Calculated properties

Q: What does HSE06 hybrid DFT give for CuAg3 (I4/mmm) (on the lattice of Pd3Cu)?
A: The electronic DOS in a window of about ±0.2 eV centered on the Fermi energy is 0.215 states/eV per atom and the average band velocity magnitude at EF is 15.43 10⁵ m/s.

Q: What does HSE06 hybrid DFT give for LaAl (Pm-3m)?
A: The electronic DOS in a window of about ±0.2 eV centered on the Fermi energy is 0.217 states/eV per atom and the average band velocity magnitude at EF is 6.777 10⁵ m/s.

Task: estimate the r2SCAN-L result for AlAu (Pnma).
Answer: electronic DOS in a window of about ±0.2 eV centered on the Fermi energy 0.239 states/eV per atom

Task: estimate the r2SCAN meta-GGA result for Zr2Hf2O (P-3m1).
Answer: electronic DOS in a window of about ±0.2 eV centered on the Fermi energy 0.684 states/eV per atom, direction-averaged Drude plasma frequency 3.022 eV, ab-plane unscreened plasma frequency 3.308 eV, ⟨ρλ⟩ (orientational average) 19.91 10⁻¹⁶ Ω m² and basal-plane ρλ 16.90 10⁻¹⁶ Ω m²

Task: estimate the SG4 result for W2MoTa (P2/m).
Answer: electronic DOS in a window of about ±0.2 eV centered on the Fermi energy 0.373 states/eV per atom and average band velocity magnitude at EF 7.551 10⁵ m/s

Task: estimate the HSE06 hybrid DFT result for Ti2Mo (Fmmm).
Answer: electronic DOS in a window of about ±0.2 eV centered on the Fermi energy 1.041 states/eV per atom and average band velocity magnitude at EF 3.091 10⁵ m/s

Task: estimate the rVV10 result for CV2 (P-3m1).
Answer: electronic DOS in a window of about ±0.2 eV centered on the Fermi energy 0.513 states/eV per atom

Task: estimate the HISS result for Hf4CN3 (P-3m1) (on the lattice of Nb4CN3).
Answer: electronic DOS in a window of about ±0.2 eV centered on the Fermi energy 0.187 states/eV per atom

Q: What does r2SCAN+rVV10 give for AgNb5 (Cmmm)?
A: The electronic DOS in a window of about ±0.2 eV centered on the Fermi energy is 0.921 states/eV per atom.

Task: estimate the DFT-LDA result for GaMo2C (R-3m) (on the lattice of Cr2GaC).
Answer: electronic DOS in a window of about ±0.2 eV centered on the Fermi energy 0.875 states/eV per atom and average band velocity magnitude at EF 3.679 10⁵ m/s

Q: What does DFT (PBEsol) give for HfLa4 (R-3m) (at 2 GPa)?
A: The electronic DOS in a window of about ±0.2 eV centered on the Fermi energy is 1.437 states/eV per atom.

Task: estimate the r2SCAN meta-GGA result for β-AuTi3.
Answer: electronic DOS in a window of about ±0.2 eV centered on the Fermi energy 0.891 states/eV per atom

Q: What does HSE12 give for AgAuTa (P4/nmm)?
A: The electronic DOS in a window of about ±0.2 eV centered on the Fermi energy is 0.285 states/eV per atom.

Task: estimate the DFT (PBEsol) result for Ti2NiB2 (P4/mbm) (on the lattice of Ti2RuB2).
Answer: electronic DOS in a window of about ±0.2 eV centered on the Fermi energy 0.880 states/eV per atom

Task: estimate the DFT (PBEsol) result for Mg2Nb2Ti (I4/mmm).
Answer: electronic DOS in a window of about ±0.2 eV centered on the Fermi energy 0.958 states/eV per atom

Q: What does DFT (PBEsol) give for Au3V (I4/mmm) (remark: not the ground state)?
A: The electronic DOS in a window of about ±0.2 eV centered on the Fermi energy is 1.093 states/eV per atom, the average band velocity magnitude at EF is 2.180 10⁵ m/s, the near-EF spin polarization is 56.13 %, the Voigt–Reuss–Hill shear modulus is 45.84 GPa, the Young's modulus E in the Hill approximation is 126.0 GPa and the single-crystal elastic constant C11 is 209.2 GPa.

Task: estimate the r2SCAN meta-GGA result for ZnCaGe (P4/nmm).
Answer: electronic DOS in a window of about ±0.2 eV centered on the Fermi energy 0.143 states/eV per atom

Q: What does r2SCAN+SOC give for NbHfTi2C4 (P4mm)?
A: The electronic DOS in a window of about ±0.2 eV centered on the Fermi energy is 0.225 states/eV per atom.

Q: What does DFT (PBEsol) give for Zn3AuPd2 (P4/mmm) (at 5 GPa)?
A: The electronic DOS in a window of about ±0.2 eV centered on the Fermi energy is 0.265 states/eV per atom.

Task: estimate the DFT (PBEsol) result for AlCo2Si2 (P-3m1).
Answer: electronic DOS in a window of about ±0.2 eV centered on the Fermi energy 0.294 states/eV per atom, Voigt–Reuss–Hill shear modulus 107.0 GPa, Young's modulus E in the Hill approximation 271.0 GPa, single-crystal elastic constant C11 333.2 GPa, single-crystal elastic constant C12 101.4 GPa and single-crystal elastic constant C13 112.5 GPa

Task: estimate the DFT (PBEsol) result for NiScC2 (P4/nmm).
Answer: electronic DOS in a window of about ±0.2 eV centered on the Fermi energy 0.424 states/eV per atom

Q: What does DFT-LDA give for PtRh2 (P-3m1) (on the lattice of PtPd2)?
A: The electronic DOS in a window of about ±0.2 eV centered on the Fermi energy is 1.621 states/eV per atom and the average band velocity magnitude at EF is 3.940 10⁵ m/s.

Task: estimate the r2SCAN+SOC result for SnSi8C (R3m).
Answer: electronic DOS in a window of about ±0.2 eV centered on the Fermi energy 0.097 states/eV per atom

Q: What does HSE06 hybrid DFT give for ZnPdY4 (P4/mmm)?
A: The electronic DOS in a window of about ±0.2 eV centered on the Fermi energy is 0.652 states/eV per atom, the Voigt–Reuss–Hill shear modulus is 31.97 GPa, the Young's modulus E in the Hill approximation is 80.78 GPa, the single-crystal elastic constant C11 is 108.2 GPa, the single-crystal elastic constant C12 is 38.51 GPa and the single-crystal elastic constant C13 is 36.25 GPa.

Task: estimate the DFT-LDA result for HgCs2I (Cmcm) (remark: doubtful).
Answer: electronic DOS in a window of about ±0.2 eV centered on the Fermi energy 0.392 states/eV per atom

Task: estimate the optB88-vdW result for CuRhScSi (F-43m) (on the lattice of ScRhCuAl).
Answer: electronic DOS in a window of about ±0.2 eV centered on the Fermi energy 0.566 states/eV per atom and average band velocity magnitude at EF 4.202 10⁵ m/s

Q: What does optB86b-vdW+SOC give for PtMn2Ge (P4/mmm) (-3.6% uniaxial strain along [100])?
A: The electronic DOS in a window of about ±0.2 eV centered on the Fermi energy is 0.796 states/eV per atom, the max. atomic spin moment ms is 3.059 Bohr magnetons and the largest orbital moment magnitude on any atom is 0.038 Bohr magnetons.

Task: estimate the AM05 result for MgSe2 (R-3m).
Answer: electronic DOS in a window of about ±0.2 eV centered on the Fermi energy 0.116 states/eV per atom

Q: What does WC give for WAs2 (C2/m) (+2% uniaxial strain along [010])?
A: The electronic DOS in a window of about ±0.2 eV centered on the Fermi energy is 0.419 states/eV per atom.

Q: What does DFT-LDA give for A15 Mo?
A: The electronic DOS in a window of about ±0.2 eV centered on the Fermi energy is 0.584 states/eV per atom.

Task: estimate the DFT-LDA result for ordered In2S0.5Se1.5Te (R3m) (on the lattice of Sb4SSe3Te2).
Answer: electronic DOS in a window of about ±0.2 eV centered on the Fermi energy 0.234 states/eV per atom

Task: estimate the HSE06 hybrid DFT result for RhMg2 (P-3m1).
Answer: electronic DOS in a window of about ±0.2 eV centered on the Fermi energy 0.384 states/eV per atom